Calculated properties

Q: What does MS-B86bl give for Au3SnBi3 (#148)?
A: The theoretical bandgap energy is 0.00 eV.